Computed values

BN [F-43m, cubic], intrinsic SF on (111), in-plane biaxial strain of −2% (negative = compressive); HSE06 on r2SCAN geometries (remark: not checked against measurements); fault energy per unit area 155 mJ/m²
Ru [Fm-3m, cubic], intrinsic SF on (111); RPBE on r2SCAN geometries; fault energy per unit area -535 mJ/m²
InN [P63mc], I1 stacking fault on (0001), under 3% tensile strain along the plane's normal, counting the work against that constant stress; r2SCAN meta-GGA (remark: not checked against measurements); fault energy per unit area 30.7 mJ/m²
I2 stacking fault on (0001) in a random wurtzite Zn0.833Mg0.167O alloy, without solute segregation; HSE06 on r2SCAN geometries (remark: the same calculation in r2SCAN missed its lab check); stacking fault energy (SFE) 100 mJ/m²
ZnO [P63mc, hexagonal], deformation-type intrinsic stacking fault (I2) on (0001); HSE06 on r2SCAN geometries (remark: the same calculation in r2SCAN missed its lab check); fault energy per unit area 81.9 mJ/m²
CdTe [F-43m, cubic], CTB on (111), rotation twin, 3% compression along the plane normal, enthalpy at that constant normal stress; LDA on r2SCAN geometries (remark: not checked against measurements); fault energy per unit area 9.3 mJ/m²
Pb [Fm-3m, cubic], CTB on (111); RPBE on r2SCAN geometries (remark: not checked against measurements); fault energy per unit area 22.8 mJ/m²
CdS [P63mc, hexagonal], I1-type BSF on (0001); LDA on r2SCAN geometries (remark: not checked against measurements); fault energy per unit area 2.2 mJ/m²
ZnTe [F-43m, cubic], intrinsic SF on (111), p = 2×10²⁰ cm⁻³; r2SCAN meta-GGA (remark: not checked against measurements); fault energy per unit area 22.6 mJ/m²
BAs [F-43m], intrinsic stacking fault on (111), under 3% compressive strain along the plane's normal, counting the work against that constant stress; PBEsol on r2SCAN geometries (remark: not checked against measurements); fault energy per unit area 86.2 mJ/m²
intrinsic SF on (111) in a disordered face-centred cubic Cu0.5Pd0.5 alloy, without solute segregation; PBEsol on r2SCAN geometries (remark: the same calculation in r2SCAN missed its lab check); stacking fault energy (SFE) 85.1 mJ/m²
TaC [Fm-3m], coherent twin boundary through the anions on (111); r2SCAN meta-GGA (remark: not checked against measurements); fault energy per unit area 492 mJ/m²